r2SCAN+rVV10 gives Rb2Au2P2S6 (C2/m) a Rb 4p orbital occupancy per atom of 6.0, a band center ε_4p − E_VBM of occupied Rb states of -9.99 eV, an Au 5d orbital occupancy per atom of 9.6, a band center ε_5d − E_VBM of occupied Au states of -2.95 eV, a P 3p orbital occupancy per atom of 2.9 and a S 3p orbital occupancy per atom of 4.6.

r²SCAN predicts that Ag4SnSb (P4mm) has a volume-specific absorption cross-section σ_abs/V of a small sphere in H₂O (400–700 nm) of 16 μm²/μm³ and a volume-specific absorption cross-section σ_abs/V of a small sphere in H₂O (700–1350 nm) of 3.9 μm²/μm³.